{"formula": "ordered Sc0.5In0.5N", "sg": "Fd-3m", "xc": "r2SCAN", "energy of formation [eV per atom]": -1.02}
{"formula": "Sr3YFeN4 (strontium yttrium iron nitride)", "sg": "P21/m", "xc": "r2SCAN", "energy of formation [eV per atom]": -0.88}
{"formula": "Ba4CuInBi4 intermetallic", "sg": "P21", "xc": "r2SCAN", "energy of formation [eV per atom]": -0.89}
{"formula": "LiZn2ScS4 (lithium zinc scandium sulfide)", "sg": "P-3m1", "xc": "r2SCAN", "energy of formation [eV per atom]": -1.45}